compound, symmetry, case, method, remark, result
rutile manganese(II) fluoride, -, "Bi_{Mn}, 1 out of 8", r2SCAN+rVV10, "doubtful: the run may have ended in a false, metastable or unconverged electronic or spin state", total spin magnetic moment of the cell 4 Bohr magnetons
nitratine (NaNO3), R-3c, "Si substituting for N, 1 in 6", GGA-PBEsol, -, total spin magnetic moment of the cell 0.999 Bohr magnetons; largest on-site spin moment 0.171 Bohr magnetons
ScGaAlN3, P3m1, "Cd substituting for Ga (site 2 of 2), 1 in 6", B3LYP, doubtful, total spin magnetic moment of the cell 0.000 Bohr magnetons; largest on-site spin moment 0.000 Bohr magnetons
trigonal ordered HfS1.75Se0.25, P3m1, "As_{S} (site 2 of 3), 1 out of 21", r2SCAN+rVV10, "doubtful: the moment doesn't fit the electron count, so bands are partly filled on this k-mesh", total spin magnetic moment of the cell 0.777 Bohr magnetons; largest on-site spin moment 0.155 Bohr magnetons
ilmenite nickel titanate, R-3, "Fe_{Ni}, Fe doping level: 25%", GGA-PBEsol, not the ground state; doubtful, total spin magnetic moment of the cell 6 Bohr magnetons; largest on-site spin moment 3.447 Bohr magnetons
tetragonal ordered Al0.5Ga0.5P, P-4m2, "neutral Vac_{Ga}, periodic cell with 32 atoms", GGA-PBE, "doubtful: the moment doesn't fit the electron count, so bands are partly filled on this k-mesh", total spin magnetic moment of the cell 1.889 Bohr magnetons; largest on-site spin moment 0.372 Bohr magnetons
cubic KB3H3, Fm-3m, "Sr_{K}, 1 out of 8", MS2, -, total spin magnetic moment of the cell 0.934 Bohr magnetons; largest on-site spin moment 0.132 Bohr magnetons
gallium phosphide, -, "Pb_{Ga}, 1 out of 16", GGA-PBE, -, total spin magnetic moment of the cell 0.921 Bohr magnetons; largest on-site spin moment 0.103 Bohr magnetons
tetragonal ordered Hf0.5Zr0.5O2, P-4m2, "Bi_{Zr}, 1 out of 4", GGA-PBE, -, total spin magnetic moment of the cell 1 Bohr magnetons; largest on-site spin moment 0.128 Bohr magnetons
ceria (CeO2), Fm-3m, "neutral Cu_{i}, periodic cell with 24 atoms", GGA-PBEsol, -, total spin magnetic moment of the cell 0.975 Bohr magnetons; largest on-site spin moment 0.160 Bohr magnetons
tetragonal strontium lead titanium oxide (SrPbTi2O6), P4mm, "Ta_{Ti}, Ta doping level: 12.5%", GGA-PBE, doubtful, total spin magnetic moment of the cell 0.097 Bohr magnetons; largest on-site spin moment 0.016 Bohr magnetons
trigonal ordered MgBr1.5I0.5, P3m1, "S_{I}, S doping level: 25%", PBE+D3(BJ), "doubtful: the moment doesn't fit the electron count, so bands are partly filled on this k-mesh", total spin magnetic moment of the cell 0.558 Bohr magnetons; largest on-site spin moment 0.143 Bohr magnetons
GeSi2N4, Cc, "neutral Ge vacancy, 28-atom cell", r2SCAN meta-GGA, -, total spin magnetic moment of the cell 4 Bohr magnetons; largest on-site spin moment 0.542 Bohr magnetons
trigonal SnHfS3Se, P3m1, "neutral Vac_{S} (site 2 of 3), periodic cell with 24 atoms", PBE+D3(BJ), "doubtful: the moment doesn't fit the electron count, so bands are partly filled on this k-mesh", total spin magnetic moment of the cell 1.534 Bohr magnetons; largest on-site spin moment 0.215 Bohr magnetons
tetragonal ordered HfGe0.5Si0.5O4, I-4, "neutral Vac_{Hf} (site 2 of 2), periodic cell with 24 atoms", PW91, -, total spin magnetic moment of the cell 4 Bohr magnetons; largest on-site spin moment 0.614 Bohr magnetons
monoclinic lithium gold oxide (LiAuO2), C2/c, "Co_{Au}, Co doping level: 25%", WC, -, total spin magnetic moment of the cell 2 Bohr magnetons; largest on-site spin moment 1.556 Bohr magnetons